Simulation summary

At the DFT-PBE level, the (0001) surface plane of alpha-gallia (t$_{film}$ = 6.8 Å) shows a calculated min. direct gap of 2.925 eV. When bulk Ga2O3 (corundum, R-3c) is measured, the smallest direct gap is 5.32 eV.

According to DFT-PBE, ZrSc3InGa (space group P3m1) has a mean atomic volume of 21.7 Å^3/atom.